compound, symmetry, system, theory, remark, result
α-cristobalite SiO2(101) with 4.9 Si-H per nm², -, "surface O atom (bonded to Si, and to O of the adsorbate; 1.3 Å below the adsorbate-free surface's top heavy atom) beside adsorbed atomic O, coverage 0.61 per nm²", r2SCAN on r2SCAN+rVV10 geometries, "at best metastable, as a reacted form is lower; a bond of the surface opens", ground-state q_Bader(O) -0.83 e
tetragonal SrTiO₃, -, "Os dopant on a Ti site, net charge +4 e", r2SCAN, -, average partial charge from Bader analysis of 6 oxygen atoms 1.9 Å away from the defect center -1.05 e; average partial charge from Bader analysis of 8 strontium atoms 3.5 Å away from the defect center 1.64 e; net Bader charge of one titanium atom located 4.0 Å from the centre of the defect 2.29 e; net Bader charge of one oxygen atom located 4.2 Å from the centre of the defect -1.28 e; net Bader charge of one oxygen atom located 4.3 Å from the centre of the defect -1.28 e; net Bader charge of one titanium atom located 5.5 Å from the centre of the defect 2.31 e
beta-Ga₂O₃, -, "complex of an In dopant on a Ga site and a Sn dopant on a Ga site, charge +1, on the Ga site with 6 O at 1.94 to 2.07 Å, atom: O with 2 Ga at 1.89 to 2.12 Å, 1 Sn at 2.10 Å and 1 In at 2.19 Å, 2.1 Å from the defect", r2SCAN, -, O Bader charge q (ground state) -1.31 e; O Bader charge variation ΔQ with respect to the perfect lattice 0.00 e
monoclinic HfO₂, "P2₁/c, no. 14", "S dopant on an O site, charge +4, on the O site with 3 Hf at 2.04 to 2.14 Å, atom: O with 1 S at 1.63 Å and 3 Hf at 2.21 to 2.40 Å, 1.6 Å from the defect", r2SCAN, "metastable, as the same atoms form a lower defect", O Bader charge q (ground state) -1.26 e; O Bader charge variation ΔQ with respect to the perfect lattice 0.03 e